DFT results

Formula	Symmetry	Case	Functional	Electric quadrupole interaction constant eQV_zz/h of O-17 [MHz]	net spin within the atom's Voronoi cell [electrons]
quartz (O₂Si)	P3₂21, No. 154	N_O-As_Si pair, charge +1, spin 1/2, about C1 symmetry, nucleus: O with 2 Si at 1.60 to 1.63 Å, 2.76 Å from the atom with the most spin	r2SCAN on HSE06 geometries	-4.91	0.014
m-HfO₂	-	N_O-N_O pair, charge +3, spin 1/2, on the O site with 3 Hf at a mean 2.08 Å and the O site with 3 Hf at a mean 2.08 Å, about C1 symmetry, nucleus: O with 4 Hf at 2.11 to 2.29 Å, 2.81 Å from the atom with the most spin	r2SCAN on HSE06 geometries	0.97	0.018